DFT results

Ta5Nb3Se4 in I4mm; optB88-vdW (remark: doubtful: it includes the strain energy of another functional's geometry); formation energy -0.50 eV per atom